{"compound": "LiLu2NbO6", "space_group": "Pmn21", "method": "DFT-HSE06", "net magnetic moment [μB/atom]": 0.0}
{"compound": "K2Cu2TiS4", "space_group": "P42/mcm", "method": "r2SCAN+rVV10", "formation energy [eV/atom]": -1.2}